Computed values

- tetragonal MgAu₅In₂ (I4/mmm): r²SCAN orbital-resolved DOS at EF for Au 5d (eV⁻¹ per Au atom) 0.076, orbital-resolved DOS at EF for In 5s (eV⁻¹ per In atom) 0.15, orbital-resolved DOS at EF for In 5p (eV⁻¹ per In atom) 0.27
- FeRh8 (I4/mmm): r²SCAN ε1 at 633 nm -36, dielectric loss factor ε″ at 633 nm wavelength 34
- Ca5Pd6Sn6 (Im-3m): r²SCAN DOS at the Fermi level 0.33 per eV per atom
- monoclinic Ag₂Au₄Zn₃ (C2/m): r²SCAN K0 126 GPa
- YScNi (C2/m): r²SCAN main component Vzz of the EFG tensor at Ni -4.06 ×10²¹ V/m², quadrupole asymmetry parameter for nickel 0.26, magnitude of CQ(Ni) 15.9 MHz, highest ν_NQR(Ni) 8.04 MHz
- monoclinic Na₂Pb₃ThS₆ (C2/m): r2SCAN+rVV10 E_hull 8 meV atom⁻¹, cohesive energy 4.32 eV per atom, ρ 6.01 g cm⁻³, formation enthalpy with spin-orbit coupling -1.219 eV per atom
- tetragonal U₂FeAl₂₀ (I4̄2m): r²SCAN n(U 6d) per atom summed over filled states 3.4, U 6d-band center vs. EF (occupied states) -3.04 eV, n(U 5f) per atom summed over filled states 3.0, U 5f-band center vs. EF (occupied states) -0.71 eV, n(Fe 3d) per atom summed over filled states 7.3, Fe 3d-band center vs. EF (occupied states) -2.25 eV
- triclinic C₁₄H₂₈CdN₂O₁₂S₂ (P1̄): r2SCAN+rVV10 n(N 2p) per atom summed over filled states 4.0, mean energy of the filled nitrogen 2p states measured from the valence band edge -7.33 eV, n(H 1s) per atom summed over filled states 0.6, mean energy of the filled hydrogen 1s states measured from the valence band edge -6.11 eV, n(Cd 4d) per atom summed over filled states 10, mean energy of the filled cadmium 4d states measured from the valence band edge -6.44 eV
- Gd3CdAlS7 (P63): r²SCAN density-of-states mass of conduction electrons 23 m₀, effective DOS Nc (T = 300 K) 2.7e+21 per cm³, energy separation to the next conduction band of the same spin 0.00 eV, mh* 2.1 m₀, hole DOS effective mass 4.5 m₀, effective valence band density of states (300 K) 2.4e+20 per cm³
- hexagonal La₃Cu₂In₃ (P6̄2m): r²SCAN imaginary dielectric function ε2 (interband only) at 3 eV 9.1, imaginary dielectric function ε2 (interband only) at 5 eV 5.2
- rhombohedral Sr₆CaSn(BO₃)₆ (R3̄): r²SCAN modulus of elasticity in shear 43.6 GPa, Young's modulus E 111 GPa, Poisson ratio 0.27, ρ 4.28 g cm⁻³, modulus of hydrostatic compression 77.4 GPa, universal anisotropic index 0.36
- tetragonal La₃Hg₂ (I4/mmm): r²SCAN ωp 3.38 eV, √⟨v_F²⟩ 3.92 ×10⁵ m/s, ρ0λ product 18.2 ×10⁻¹⁶ Ω m², minimum plasma frequency 2.23 eV, maximum Drude plasma frequency 3.83 eV, ρλ product along the best axis 14.6 ×10⁻¹⁶ Ω m²